| compound | symmetry | functional | volume [Å³ per atom] |
|---|---|---|---|
| RbLi2As | Pmmn | r2SCAN+rVV10 | 24.6 |